Calculated properties

Formula, Symmetry, Method, Lowest optical-branch frequency at the BZ center (negative for an imaginary mode) [1/cm], Average lattice thermal conductivity at 300 K [W m-1 K-1], Lattice thermal conductivity κ⊥ (normal to c) at 300 K [W m-1 K-1], Lattice thermal conductivity parallel to c (300 K) [W m-1 K-1], Average lattice thermal conductivity of the isotopically pure crystal at 300 K [W m-1 K-1]
GeSi₆C₇, "R3m, no. 160", PET-OMAD-S (machine-learned potential), 101.7, 214.6, 265.5, 112.8, 274.6